Calculated properties

formula; symmetry; theory; 400–700 nm absorption cross section per volume of a sphere in water in the small-particle limit [μm²/μm³]; 700–1350 nm absorption cross section per volume of a sphere in water in the small-particle limit [μm²/μm³]
PPtY; P-6m2; r2SCAN; 17; 8.4